| Formula | Space group | Case | Functional | Remark | Result |
|---|---|---|---|---|---|
| tetragonal Pt4Cu3Sn (100) | I4/mmm | 6.0-Å-thick slab | HSE06 | - | density of states within about 0.2 eV of the Fermi level 0.388 states/eV per atom |
| CoPt3 | R-3m | (10-10) surface, 7.8 Å film | r2SCAN | - | density of states within about 0.2 eV of the Fermi level 0.983 states/eV per atom; spin polarisation near the Fermi level -25.78 %; largest spin moment on one atom 2.326 μB |
| orthorhombic In6AsSb5 (010) | Amm2 | 8.9-Å-thick slab | EV93 | - | density of states within about 0.2 eV of the Fermi level 0.452 states/eV per atom |
| tetragonal MgHfBi (100) | P4/nmm | 4.3-Å-thick slab | LDA | - | density of states within about 0.2 eV of the Fermi level 1.434 states/eV per atom |
| tetragonal Pd5BiSe2 | I4/mmm | isolated sheet, thickness 1 layer | HSE06+D3(BJ) | - | density of states within about 0.2 eV of the Fermi level 0.391 states/eV per atom |
| orthorhombic InAu3Sn (100) | Pmmn | 3.7-Å-thick slab | BLYP | doubtful | density of states within about 0.2 eV of the Fermi level 0.274 states/eV per atom |
| monoclinic TaNb10 (110) | C2/m | 9.6-Å-thick slab | r2SCAN+SOC | - | density of states within about 0.2 eV of the Fermi level 1.016 states/eV per atom |
| Y3CoTe | P21/m | (110) surface, 13.8 Å film | vdW-DF2 | - | density of states within about 0.2 eV of the Fermi level 0.975 states/eV per atom |
| tetragonal In8Sn (110) | I4/mmm | 13.6-Å-thick slab | r2SCAN | doubtful | density of states within about 0.2 eV of the Fermi level 0.397 states/eV per atom |
| tetragonal YZnGa3 (100) | I4mm | 12.5-Å-thick slab | PBEsol | - | density of states within about 0.2 eV of the Fermi level 0.275 states/eV per atom |
| Y5PdTe4 | - | film, in (110) orientation,, slab thickness of about 13 Å, indexed in the ordered cell, Te atoms nearest the surface replaced with Se | PBEsol | - | density of states within about 0.2 eV of the Fermi level 0.759 states/eV per atom |
| DyCd2 | P6/mmm | (11-20) surface, 4.9 Å film | BEEF-vdW | doubtful | density of states within about 0.2 eV of the Fermi level 2.753 states/eV per atom |
| tetragonal Sc2MnGe2 (100) | P4/mbm | 6.5-Å-thick slab | HISS | not the ground state | density of states within about 0.2 eV of the Fermi level 0.302 states/eV per atom; largest spin moment on one atom 4.533 μB |
| tetragonal CoTi2Ge2 | P4/mbm | - | r2SCAN | - | density of states within about 0.2 eV of the Fermi level 0.523 states/eV per atom |
| rhombohedral iridium trioxide (11-20) | R-3c | 4.8-Å-thick slab | vdW-DF2 | - | density of states within about 0.2 eV of the Fermi level 0.466 states/eV per atom |
| orthorhombic HfZr2Ti2N5 | Immm | - | r2SCAN | - | density of states within about 0.2 eV of the Fermi level 0.403 states/eV per atom |
| cubic YbSn3 | Pm-3m | - | LDA (VWN) | doubtful | density of states within about 0.2 eV of the Fermi level 0.364 states/eV per atom; mean Fermi velocity 5.562 10⁵ m/s |
| tetragonal Mg4ScSe5 (110) | I4/mmm | 10.8-Å-thick slab | HSE06 | - | density of states within about 0.2 eV of the Fermi level 0.275 states/eV per atom |
| WMoCr | P4/nmm | - | PBEsol | - | density of states within about 0.2 eV of the Fermi level 0.638 states/eV per atom; shear modulus (Hill average) 122.3 GPa; Young's modulus (Hill average) 321.6 GPa; elastic constant C11 498.6 GPa; elastic constant C12 171.9 GPa; elastic constant C13 191.4 GPa |
| orthorhombic Ca2In (010) | Pnma | 10.6-Å-thick slab | PBEsol | - | density of states within about 0.2 eV of the Fermi level 0.924 states/eV per atom |
| rhombohedral Sr4In2Ga (10-11) | R-3m | 4.8-Å-thick slab | HSE06 | - | density of states within about 0.2 eV of the Fermi level 1.281 states/eV per atom |
| tetragonal WCo3Al2 (101) | P4/mmm | 5.3-Å-thick slab | optB88-vdW | - | density of states within about 0.2 eV of the Fermi level 0.926 states/eV per atom |
| YRh2As2 | P4/nmm | - | HSE06 | - | density of states within about 0.2 eV of the Fermi level 0.443 states/eV per atom |
| triclinic Mn2Fe5 (100) | P-1 | 8.7-Å-thick slab | HSE06 | - | density of states within about 0.2 eV of the Fermi level 0.274 states/eV per atom; spin polarisation near the Fermi level -8.24 %; largest spin moment on one atom 4.239 μB |
| HoNi2Ge2 | I4/mmm | - | PBEsol | not the ground state | density of states within about 0.2 eV of the Fermi level 1.966 states/eV per atom; spin polarisation near the Fermi level -63.57 %; largest spin moment on one atom 3.618 μB |
| MgAgAs-type TmAuSn | - | - | HSE03 | - | density of states within about 0.2 eV of the Fermi level 2.861 states/eV per atom; spin polarisation near the Fermi level -93.31 %; largest spin moment on one atom 1.714 μB |
| cubic Pd2AgSb (110) | Fm-3m | 11.4-Å-thick slab | PBEsol | - | density of states within about 0.2 eV of the Fermi level 0.531 states/eV per atom |
| rhombohedral MnHgSe2 (11-20) | R-3m | 10.0-Å-thick slab | r2SCAN | - | density of states within about 0.2 eV of the Fermi level 0.241 states/eV per atom; spin polarisation near the Fermi level 77.30 %; largest spin moment on one atom 3.698 μB |
| Pd6Au5Al | Immm | (001) surface, 18.7 Å film | r2SCAN+SOC | - | density of states within about 0.2 eV of the Fermi level 0.327 states/eV per atom |
| tetragonal Pt8Ag (100) | I4/mmm | 15.1-Å-thick slab | PBEsol | - | density of states within about 0.2 eV of the Fermi level 1.275 states/eV per atom |
| tetragonal Sc3ZnAl2 (110) | P4/mmm | 9.3-Å-thick slab | HISS | - | density of states within about 0.2 eV of the Fermi level 0.456 states/eV per atom |
| orthorhombic Pd3Au4 | Immm | - | HSEsol | - | density of states within about 0.2 eV of the Fermi level 0.244 states/eV per atom |